formula; system; functional; remark; result
clean Ru(0001) surface; "band of the symmetric Ru-Mo stretch of Mo bonded to three Cl and four Ru (mixed with the motion of the slab's own bonds; Mo-Cl stretch of Cl bonded to Mo and Ru; one mode per cell) at the reacting site after the step MoCl4* → MoCl3* + Cl* (earlier: MoCl5 dissociates at its bond to Cl), cell covering 1.0 square nanometres"; PBEsol; the product may have lower forms; mean length of the stretching bonds 2.231 Å
clean W(110) surface; "band of the antisymmetric Mo-C stretch of C bonded to Mo and O (mixed with the skeletal bend at C bonded to Mo and O; 2 modes per cell) at the reacting site after the step Mo(CO)6 → Mo(CO)5* + CO*, cell covering 1.1 square nanometres"; rev-vdW-DF2; the product may have lower forms; mean length of the stretching bonds 2.042 Å
α-cristobalite SiO2(101) with 4.9 single silanols per nm²; "band of the Si-O stretch of OH bonded to Si (mixed with the bend of OH bonded to Si; motion of the slab's own bonds; the lower in wavenumber of 2 such; 2 modes per cell) at the reacting site before the step O-MoOCl3* + NH3 → O-MoOCl2(NH2)* + HCl (earlier: MoOCl4 binds at O-H and loses Cl as HCl), 1.6 nm² cell"; PBEsol; -; mean length of the stretching bonds 1.642 Å
Si(100)-(2×1), with one OH and one H on each dimer, and every OH on the same side of the row; "band of the symmetric Si-O stretch of O bonded to two Si (mixed with the symmetric Si-C stretch of CH3 bonded to Si; one mode per cell) at the reacting site after the step O-H* + SiMe3(NMe2) → O-SiMe3* + HNMe2, 1.2 nm² cell"; PBEsol; the product may have lower forms; mean length of the stretching bonds 1.664 Å
Mo(110), with half a layer of O in threefold hollows (2×1); "band of the antisymmetric Mo-O stretch of O bonded to three Mo and Si (the lower in wavenumber of 2 such; one mode per cell) at the reacting site after the step SiMe3(NMe2) → SiMe3* + NMe2*, 1.1 nm² cell"; rev-vdW-DF2; the product may have lower forms; mean length of the stretching bonds 2.244 Å
amorphous InGaZnO4 surface model (OH coverage = 6.9 nm⁻²); band of the Hf-O stretch of OH bonded to Ga and Hf (one mode per cell) at the reacting site after the step O-HfCl3* + H2O → O-HfCl2(OH)* + HCl (earlier: HfCl4 binds at O-H and loses Cl as HCl), cell covering 1.2 square nanometres; r²SCAN+rVV10; "one small patch, and a learned potential made the glass; other bonds also changed, which the equation doesn't show; the product may have lower forms"; "mean length of the stretching bonds 2.118 Å; Cartesian force constant between the bond's two atoms (along the bond) 7.0 eV/Å²; share of the named motion in the band 49 %"
amorphous Si3N4 with 4.3 NH2 and 4.3 NH per nm²; "band of the Si-N stretch of NH bonded to two Si (mixed with the Si-N stretch of NH2 bonded to Si; one mode per cell) at the reacting site after the step N-H* + Hf(NMe2)4 → N-Hf(NMe2)3* + HNMe2, 1.2 nm² cell"; PBEsol; "one small patch, and a learned potential made the glass; the product may have lower forms"; mean length of the stretching bonds 1.725 Å
clean hexagonal La2O3(0001); "band of the C-H stretch of CH3 bonded to N (the 2nd highest in wavenumber of 3 such; one mode per cell) at the reacting site after the step SiMe3(NMe2) → SiMe3* + NMe2*, cell covering 1.2 square nanometres"; r²SCAN+rVV10; the product may have lower forms; "mean length of the stretching bonds 1.109 Å; Cartesian force constant between the bond's two atoms (along the bond) 25.0 eV/Å²"
(0001)-oriented α-Al2O3 with a hydroxylated surface (15.3 bridging OH sites/nm²); "band of the Al-O stretch of OH bonded to two Al (mixed with the bend of OH bonded to two Al; 2 modes per cell) at the reacting site after the step Ru(dmbd)(CO)3 → Ru(dmbd)(CO)2* + CO (dmbd = 2,3-dimethylbutadiene), cell covering 1.4 square nanometres"; r²SCAN+rVV10; the product may have lower forms; "mean length of the stretching bonds 1.816 Å; Cartesian force constant between the bond's two atoms (along the bond) 10.9 eV/Å²"
bare (100) facet of TiN; "band of the antisymmetric Si-C stretch of CH3 bonded to Si (mixed with the rock of CH3 bonded to Si; N-Si stretch of Si bonded to three C and N; the higher in wavenumber of 2 such; one mode per cell) at the reacting site after the step SiMe3Cl → SiMe3* + Cl*, cell covering 1.2 square nanometres"; r²SCAN+rVV10; the product may have lower forms; "mean length of the stretching bonds 1.886 Å; Cartesian force constant between the bond's two atoms (along the bond) 13.0 eV/Å²; share of the named motion in the band 24 %"